Within DFT (PBEsol), Sc3HfSb2C2 (P3m1) (remark: doubtful) is found to have a resistivity from phonons at 300 K (in the basal plane) of 26.00 μΩ cm, a resistivity from phonons at 300 K (along c) of 95.09 μΩ cm, an electron-phonon coupling constant λ of 0.613 and an electrons' mean free path at 300 K of 4.648 nm.
Within r2SCAN+rVV10+SOC, rhombohedral CdPb3S3Se (R3m, #160) is found to have a hole mass (harmonic mean over directions) of 0.226 m_e.
Hf2PtSSe5 (P3m1) was studied in r2SCAN+rVV10, where its mean electron effective mass equals 0.50 electron masses.
Within GFN1-xTB (tight binding), trigonal Ga2Al4P3As3 (P3m1, #156) is found to have a bulk modulus of 67 GPa.
rhombohedral HgBe3S3Se (R3m, #160) was studied in r2SCAN+D3(BJ), where its mean electron effective mass equals 0.38 electron masses.
trigonal Ga6Se5S (P3m1, #156) was studied in TASK, where its calculated band gap equals 2.18 eV.
Within r2SCAN+D3(BJ), orthorhombic ordered LuScS2Br0.5Cl1.5 (Fmm2, #42) (remark: doubtful) is found to have a hole mass (harmonic mean over directions) of 0.678 m_e.
Within BEEF-vdW, HgCd3S3Se (R3m) is found to have an elastic constant C33 of 75.45 GPa, an elastic constant C44 of 12.40 GPa, a Poisson's ratio (Hill average) of 0.358, a longitudinal speed of sound in a polycrystal of 3.515 km/s, a transverse speed of sound in a polycrystal of 1.654 km/s and an elastic Debye temperature of 182.8 K.
In6AlAs6Bi (R3m) was studied in DFT (PBEsol), where its lowest optical phonon at the zone centre (negative if imaginary) equals 17.53 cm⁻¹.
Within rev-vdW-DF2, tetragonal MgGaAl (I4mm, #107) is found to have a density of states within about 0.2 eV of the Fermi level of 0.391 states/eV per atom and a mean Fermi velocity of 11.34 10⁵ m/s.
Within hybrid DFT (HSE06), hexagonal manganese monoxide (P63mc, #186) (remark: not the ground state; doubtful) is found to have a calculated band gap of 0.30 eV. As measured, MnO (Fm-3m) has a band gap of 3.7 eV.
trigonal SnPbGe2Te6 (P312, #149) (biaxial ε_∥ = -0.5%, (0001) plane) was studied in hybrid DFT (HSE06), where its calculated band gap equals 0.00 eV.